| Formula | Space group | System | Functional | Remark | Result |
|---|---|---|---|---|---|
| ruthenium metal | No. 225 | Se replacing Ru at the coherent twin interface with (111) twin plane | RPBE on r²SCAN geometries | not checked against measurements; the reference site may not be converged | segregation energy (on the site nearest the fault plane, negative if bound) 0.286 eV; segregation energy (on the lowest site near the fault, negative if bound) -0.011 eV |
| silicon carbide | No. 186 | one B atom replacing one C atom at the (0001)-plane stacking fault SF(4,1), 4H polytype, Zhdanov symbol read towards the Si-terminated face, charge state q = -1 | r²SCAN (VASP) | not checked against measurements; uncertain by about 0.005 eV from the potential step across the fault | segregation energy (on the site nearest the fault plane, negative if bound, from the bulk's cubic site, from the side of the polar fault on which the guest's energy is lower) 0.035 eV; segregation energy (on the lowest site near the fault, negative if bound, from the bulk's cubic site, from the side of the polar fault on which the guest's energy is lower) -0.059 eV |